Crystal, Symmetry, Case, Theory, ¹⁴N isotropic hyperfine coupling constant [MHz], ¹⁴N anisotropic hyperfine constant b (A∥ = a + 2b) [MHz], ¹⁴N NQCC [MHz], Spin density integrated over the atom's Voronoi cell [electrons]
beta-Si3N4, P63/m, "Al on Si's site next to a vacancy of N, charge -1, spin 1/2, on the N site with 3 Si at a mean 1.73 Å, about Cs symmetry, nucleus: N with 3 Si at 1.73 to 1.76 Å, 3.6 Å from the atom with the most spin, mean of 2 alike", PBEsol on HSE06 geometries, 9.19, 0.79, -2.19, 0.016
wurtzite AlN, -, "Al-on-N antisite defect (Al_{N}), charge 0, spin 1, about C3v symmetry, nucleus: N with 4 Al at 1.86 to 1.92 Å, 3.4 Å from the atom with the most spin, mean of 3 alike", PBEsol on HSE06 geometries, 1.86, 0.57, -0.46, 0.022
hexagonal GaN, -, "complex of a N self-interstitial and a B atom occupying a Ga lattice site (N_{i}–B_{Ga}), charge +2, spin 1/2, about Cs symmetry, nucleus: N with 1 B at 1.46 Å and 3 Ga at 1.94 to 2.07 Å, 2.41 Å from the atom with the most spin", DD-PBE0 on HSE06 geometries, 5.93, 1.35, -1.21, 0.022